rhombohedral InBP2 [R3m], Ge dopant on an In site, 1 in 7 | PBEsol | electronic density of states near the Fermi level (within about 0.4 eV): 0.164 states/eV per atom
ThCr2Si2-type Rh2BaAs2, neutral Ba vacancy defect, 25-atom cell, from the pure elements | r2SCAN (remark: doubtful: it includes the strain energy of another functional's geometry) | energy of formation: 2.3 eV
trigonal Sn2PdAu(11-20) surface [P-3m1], 6.3 Å film | PBE | electron work function: 4.2 eV
ordered Sb2Se0.5S2.5, atomically thin sheet | LDA | E_form: -0.3 eV/atom
Ge2Si2C [Cm] | PBE | a: 6.320 Å | b-axis length: 3.653 Å | c-axis lattice parameter: 15.39 Å
B27 titanium monosilicide(001) surface, 4.9 Å film | PBEsol | electronic density of states near the Fermi level (within about 0.2 eV): 1.138 states/eV per atom
orthorhombic ZnMg2O3 [Immm], As dopant on an O site (site 1 of 2), 16.7% As | HSE03 | calculated largest Eg near the Fermi energy: 0.605 eV | calculated energy gap between occupied and unoccupied states: 0.421 eV | M_tot per cell: 1 μB | maximum atom-resolved spin moment: 0.347 μB
Nb5Se2S2 [C2/m] | PET-MAD-S 1.6 (machine-learned potential) | E_form: -0.9 eV/atom
hexagonal MgBC(11-20) surface [P-6m2], 4.3 Å film | PBE+D3(BJ) | calculated band gap: 0.0 eV
orthorhombic ordered In0.5Ga0.5Sb(100) surface [Pmn2_1], 6.7 Å film | r2SCAN | EA: 4.4 eV
hexagonal Nb3Al3N8 [P-6] | SevenNet-l3i5 (machine-learned potential) | B0: 134 GPa
tetragonal SnGe2N4 [I-42d] | PBEsol | density: 6.131 g cm⁻³ | mean nearest-neighbour distance: 1.882 Å | a: 7.016 Å | c-axis lattice parameter: 7.042 Å | mean nearest-neighbour (NN) distance of tin for a coordination number of 4: 2.040 Å | mean nearest-neighbour (NN) distance of germanium for a coordination number of 4: 1.857 Å
rhombohedral ScSbSe2Te [R3m] | HSEsol | calculated band gap: 0.7 eV
tetragonal SnRb2Br4Cl2 [I4/mmm] | SevenNet-l3i5 (machine-learned potential) | E_form: -1.4 eV/atom
TiCu2, (001) film, about 9 Å thick (on the ordered crystal's own axes), with Co for the outermost Cu | optB88-vdW | electronic density of states near the Fermi level (within about 0.2 eV): 0.973 states/eV per atom | spin polarization ratio near the Fermi energy: -30.48 % | maximum atom-resolved spin moment: 0.622 μB
tetragonal Hf2GeSiO8 [I-4], neutral O vacancy defect (next to 1 Ge), 24-atom cell, from the pure elements | MACE-MPA-0+D3(BJ) (machine-learned potential) | energy of formation: 4.4 eV
orthorhombic Al2Ga2Sr(010) surface [Imm2], 4.5 Å film | PBE | electron work function: 3.4 eV
orthorhombic AgCuS (silver copper sulfide) [Pnma] | PBE | a: 8.336 Å | b-axis length: 4.024 Å | c-axis lattice parameter: 6.640 Å
trigonal ordered MgS0.5Se0.5(11-20) surface [P3m1], 6.2 Å film | PBE | calculated band gap: 2.8 eV
TaW2Si6 [C2/m], Hf substituting for Ta, 1 in 5 | PET-OMat-S (machine-learned potential) | energy of substitution: 0.4 eV
monoclinic ordered Hf0.5Ti0.5Si2 [P2/c] | PET-OMat-S (machine-learned potential) (remark: without LO-TO splitting) | ω_max(Γ): 388 cm^-1
rocksalt indium nitride(001) surface [Fm-3m], 11.6 Å film | PBE (remark: doubtful: it includes the strain energy of another functional's geometry) | E_surf: 0.7 J/m^2
tetragonal SiS2 [I-42d], neutral S vacancy, 24-atom cell | HSE06@PBE | calculated largest Eg near the Fermi energy: 3.780 eV | calculated energy gap between occupied and unoccupied states: 3.780 eV
Bi3SbTe6 [Cm], sheet, 2 layers | PBE+D3(BJ) (remark: doubtful) | EA: 4.4 eV